Computed values

## IrPd2 (Cmmm), (010) surface, 5.8 Å film
PBEsol results
density of states within about 0.2 eV of the Fermi level: 1.723 states/eV per atom

## Ge1 Ni1 Pt1 Si1(110) surface (P4mm), 9.4 Å film
PBEsol results
density of states within about 0.2 eV of the Fermi level: 0.245 states/eV per atom

## Cu1 O1 (P4₂/mmc)
vdW-DF-cx results
density of states within about 0.2 eV of the Fermi level: 0.559 states/eV per atom
mean Fermi velocity: 2.957 10⁵ m/s

## Zn, slab model of the (101̄0) surface, about 12 Å thick, with Ag for the outermost Zn
PBE results
density of states within about 0.2 eV of the Fermi level: 0.290 states/eV per atom